r2SCAN+rVV10 gives a surface O atom (bonded to 4 Mg, and to C of the adsorbate; 0.5 Å above the adsorbate-free surface's top heavy atom) beside intact adsorbed hexafluoroacetylacetone (enol) on bare MgO(100) (coverage 0.71 per nm²) (remark: at best metastable, as a reacted form is lower; a bond of the surface opens) a shortest bond length O-Mg of 2.20 Å, a longest bond length O-Mg of 2.33 Å and a bond length O-C (to the adsorbate) of 1.45 Å.